Computed values

crystal  symmetry  method  remark  total magnetic moment per atom [Bohr magnetons per atom]
trigonal Mo$_{2}$NbO$_{8}$  P$\bar{3}$m1, No. 164  r2SCAN  the magnetic order is undecided  0.1
orthorhombic Gd$_{2}$TeO$_{6}$  P2$_{1}$2$_{1}$2$_{1}$, No. 19  r2SCAN  the magnetic order is undecided  0.0
monoclinic Cd(C$_{4}$H$_{4}$N$_{2}$)(SCN)$_{2}$  C2/m, No. 12  r2SCAN+D4  -  0.0
tetragonal ZnGa$_{2}$Te$_{4}$ (zinc gallium telluride)  I$\bar{4}$2m, No. 121  r2SCAN+rVV10  -  0.0
MgRuGe  P4/nmm  r2SCAN+rVV10  -  0.0
rhombohedral GaRu$_{3}$Sc$_{4}$  R$\bar{3}$m, No. 166  r2SCAN  -  0.0
rhombohedral GeAs$_{2}$Se$_{4}$  R$\bar{3}$m, No. 166  optB86b-vdW  -  0.0
triclinic Zn$_{8}$Ge$_{4}$Si$_{4}$BiP$_{15}$  P1, No. 1  r2SCANh  -  0.0
double perovskite MoMgBa$_{2}$O$_{6}$  -  r2SCAN  -  0.0
orthorhombic InCo$_{2}$Lu$_{6}$  Immm, No. 71  r2SCAN  -  0.1
orthorhombic Al$_{2}$Pd$_{2}$MgLi  Pmc2$_{1}$, No. 26  r2SCAN  -  0.0
monoclinic ZnMg$_{2}$S$_{3}$  Cc, No. 9  HSE06  -  0.0
MgCdZn2Te4  I-42m  r2SCAN  -  0.0
rhombohedral LaTlTe$_{2}$  R$\bar{3}$m, No. 166  r2SCAN+rVV10  -  0.0
triclinic Ni$_{8}$GeSi$_{7}$  P$\bar{1}$, No. 2  r2SCAN  -  0.0
monoclinic Zr$_{4}$ScN  C2/c, No. 15  r2SCAN  -  0.0
cubic Al$_{2}$Ti$_{3}$O  P4$_{1}$32, No. 213  r2SCAN+rVV10  -  0.0
orthorhombic Bi$_{2}$PtSr$_{3}$  Pnma, No. 62  r2SCAN+rVV10  -  0.0
orthorhombic Ga$_{2}$PdSr  Cmcm, No. 63  r2SCAN  -  0.0
trigonal GaInSeS  P$\bar{3}$m1, No. 164  HSE06  -  0.0
rhombohedral Ni$_{8}$Zn$_{7}$CaO$_{16}$  R$\bar{3}$m, No. 166  r2SCAN+U  -  0.0
Bi3SbTe6  P21/m  r2SCAN+D4  -  0.0
Nb3Ga2  P4/mbm  r2SCAN  -  0.0
Cu2ZnSiS4  Pmn21  r2SCANh  -  0.0